Calculated properties

With CCSD(T)//ωB97X-D3(BJ), we obtain for the gas-phase conversion of GeH2I2 to GeHI3 via protonolysis by HI with release of H2 (remark: the same calculation in ωB97M-V missed its lab check on activation energies; its basis overbinds saddles with such heavy atoms, so the barrier is probably too low) a 298 K activation enthalpy for the singlet channel measured from the separated-reactant asymptote of 168.6 kJ/mol.
Calculations on the gas-phase conversion of GeCl2I2 to GeClI3 via protonolysis by HI with release of HCl with PW6B95-D3(BJ)//ωB97X-D3(BJ) (remark: the same calculation in ωB97M-V missed its lab check on activation energies) yield a 298 K activation enthalpy for the singlet channel measured from the separated-reactant asymptote of 121.4 kJ/mol.
Calculations on RuO4 + HF → RuO3(OH)F (addition, gas phase) with CCSD(T)//ωB97X-D3(BJ) (remark: not checked against measurements; its basis overbinds saddles with such heavy atoms, so the barrier is probably too low) yield a 298 K activation enthalpy for the singlet channel measured from the separated-reactant asymptote of 106.0 kJ/mol.
With r2SCAN-D4//ωB97X-D3(BJ), we obtain for the gas-phase ligand exchange MoO2(acac)2 + SiH2Cl2 → MoO2(acac)Cl + SiH2ClOC(CH3)(CHC(CH3)(O)) (acac: acetylacetonate) (remark: not checked against measurements; part of the path wasn't followed, so the barrier may be higher) a 298 K activation enthalpy for the singlet channel measured from the separated-reactant asymptote of 81.0 kJ/mol.
With r2SCAN-D4//ωB97X-D3(BJ), we obtain for the ligand redistribution GaF3(g) + SiCl4(g) → GaClF2(g) + SiCl3F(g) (remark: not checked against measurements) a 298 K activation enthalpy for the singlet channel measured from the separated-reactant asymptote of -17.6 kJ/mol.
With PW6B95-D3(BJ)//ωB97X-D3(BJ), we obtain for the gas-phase protolysis Ru(CH2CHCH2)2(cod) + CH3OH → Ru(CH2CHCH2)(CH3O)(cod) + CH3CHCH2 (cod: 1,5-cyclooctadiene) (remark: the same calculation in ωB97M-V missed its lab check on activation energies) a 298 K activation enthalpy for the singlet channel measured from the separated-reactant asymptote of 84.4 kJ/mol.
With CCSD(T)//ωB97X-D3(BJ) (ωB97X-V for some structures), we obtain for the gas-phase conversion of RuO(NH2)2F2 to RuO(NH2)3F via protonolysis by NH3 with release of HF (remark: the same calculation in ωB97M-V missed its lab check on activation energies; its basis overbinds saddles with such heavy atoms, so the barrier is probably too low) a 298 K activation enthalpy for the singlet channel measured from the separated-reactant asymptote of 18.3 kJ/mol.
With ωB97M-V//ωB97X-D3(BJ), we obtain for the gas-phase protolysis In(CH3)2Cl + HCl → In(CH3)Cl2 + CH4 (remark: this method missed its lab check on activation energies) a 298 K activation enthalpy for the singlet channel measured from the separated-reactant asymptote of 37.1 kJ/mol.
Calculations on the gas-phase protolysis WH2Cp2 + (CH3)2NNH2 → WH(CH3N(CH3)NH)Cp2 + H2 with PBE0-D3(BJ)//ωB97X-D3(BJ) (remark: the same calculation in ωB97M-V missed its lab check on activation energies) yield a 298 K activation enthalpy for the singlet channel measured from the separated-reactant asymptote of 258.8 kJ/mol.
With PBE0-D3(BJ)//ωB97X-D3(BJ), we obtain for the gas-phase abstraction ScCp2Cl + H → ScCp2 + HCl (remark: the same calculation in ωB97M-V missed its lab check on activation energies; the saddle lies below the separated products) a ΔH‡(298 K) relative to separated reactants on the doublet surface of 27.7 kJ/mol.
Calculations on ZrCl4 + (CH3)3CNH2 → Zr((CH3)3CNH)Cl3 + HCl (protonolysis, gas phase) with PW6B95-D3(BJ)//ωB97X-D3(BJ) (remark: the same calculation in ωB97M-V missed its lab check on activation energies; the saddle lies below the separated products) yield a 298 K activation enthalpy for the singlet channel measured from the separated-reactant asymptote of 52.1 kJ/mol.
Calculations on the abstraction reaction Nb(CH3O)5 + OH → Nb(CH3O)4(HCHO) + H2O in the gas phase with PW6B95-D3(BJ)//ωB97X-D3(BJ) (remark: the same calculation in ωB97M-V missed its lab check on activation energies) yield a ΔH‡(298 K) relative to separated reactants on the doublet surface of -76.4 kJ/mol.
With PW6B95-D3(BJ)//ωB97X-D3(BJ), we obtain for the gas-phase protolysis TaH3Cp2 + PH3 → TaH2(PH2)Cp2 + H2 (remark: the same calculation in ωB97M-V missed its lab check on activation energies) a 298 K activation enthalpy for the singlet channel measured from the separated-reactant asymptote of 152.8 kJ/mol.
With CCSD(T)//ωB97X-D3(BJ), we obtain for the gas-phase conversion of Zr(CH3O)2Cl2 to Zr(CH3O)3Cl via protonolysis by CH3OH with release of HCl (remark: the same calculation in ωB97M-V missed its lab check on activation energies; the saddle lies below the separated products; its basis overbinds saddles with such heavy atoms, so the barrier is probably too low) a 298 K activation enthalpy for the singlet channel measured from the separated-reactant asymptote of 7.0 kJ/mol.
With r2SCAN-D4//ωB97X-D3(BJ), we obtain for the gas-phase conversion of In(CH3O)(CH3)2 to In(CH3O)2(CH3) via protonolysis by CH3OH with release of CH4 (remark: the same calculation in ωB97M-V missed its lab check on activation energies) a 298 K activation enthalpy for the singlet channel measured from the separated-reactant asymptote of 34.3 kJ/mol.
With PBE0-D3(BJ)//ωB97X-D3(BJ), we obtain for the gas-phase silylation reaction Mo(CH2CHCH2)4 + SiH4 → Mo(CH2CHCH2)3(SiH3) + CH3CHCH2 (remark: not checked against measurements; part of the path wasn't followed, so the barrier may be higher) a 298 K activation enthalpy for the singlet channel measured from the separated-reactant asymptote of 85.8 kJ/mol.